Calculated properties

Q: What does r²SCAN give for Pb₂WO₅ (C2/m)?
A: The bulk modulus is 35 GPa.

Task: estimate the r²SCAN result for Ba₃YIn₂O₄ (P-42m).
Answer: bulk modulus 52 GPa